First-principles data

According to PET-MAD-S 1.6 (machine-learned potential), rhombohedral Sn$_{2}$Ge$_{2}$SSe$_{3}$ [R$\bar{3}$m] has a heat of formation of -0.26 eV atom⁻¹. At the AM05 level, Th5Sb3 [P63/mcm] (at 2 GPa) shows a mean density of states in a window of roughly ±0.4 eV centred on E$_{F}$ of 1.101 states/eV per atom. According to DFT (PBE), full-Heusler Co$_{2}$FeAl (remark: doubtful) has a mean density of states in a window of roughly ±0.2 eV centred on E$_{F}$ of 0.254 states/eV per atom and a spin polarization around the Fermi energy of 68.71 %. At the SevenNet-l3i5 (machine-learned potential) level, YSc2AlN4 [I4/mmm] shows a bulk modulus of 185 GPa. According to PET-OMat-S (machine-learned potential), monoclinic HfVNb$_{2}$N$_{4}$ [P2/m] has an isotropic shear modulus μ (Hill approximation) of 120.5 GPa, a Hill Young's modulus E$_{H}$ of 314.6 GPa, a VRH Poisson's ratio of 0.305, a speed of sound (longitudinal, polycrystalline) of 6.861 km s⁻¹, a transverse sound velocity v$_{t}$ of the polycrystalline aggregate of 3.634 km s⁻¹ and an elastic-constant Debye temperature T$_{D}$ of 548.5 K. According to rev-vdW-DF2, an isolated sheet of tungsten(IV) selenide has an ionization energy of 5.33 eV. According to PBE+D2, cubic Mg$_{4}$N [Pm$\bar{3}$m] has a lowest zone-centre optic mode frequency (negative when imaginary) of 228.8 cm-1. According to DFT-LDA, beta-triniobium octabromide (-1% biaxial strain in the (0001) plane) has a strain energy of 2.234 meV per atom and an average in-plane normal stress (+ tensile, − compressive) of -1.395 GPa. At the r2SCAN meta-GGA level, vanadium aluminium carbide MAX phase (+3% uniaxial strain along [0001]) shows an a-axis lattice constant of 2.867 Å, a lattice constant c of 13.51 Å, a ρ of 4.864 g cm⁻³, a mean distance to the closest neighbouring atom of 2.205 Å, a shortest V nearest-neighbour distance of 2.013 Å and a distance from vanadium to the furthest atom in its first coordination sphere of 2.013 Å. Measurements on unstrained V2AlC (211 MAX phase, P63/mmc) find a density of 4.8 g/cm³. Measurements on unstrained V2AlC (MAX phase, P63/mmc) find a = 2.91, c = 13.19 Å. According to PET-MAD-S 1.6 (machine-learned potential), trigonal ordered Sn$_{0.25}$Si$_{0.75}$ [P3m1] has a mean atomic volume of 23.6 Å3/atom. According to PET-OMat-S+D3(BJ) (machine-learned potential), monoclinic Cd$_{6}$ZnSTe$_{6}$ [Cm] has a lowest zone-centre optic mode frequency (negative when imaginary) of 26.44 cm-1. At the DFT (PBE) level, WTeO6 [P4mm] shows a bulk modulus of 178 GPa.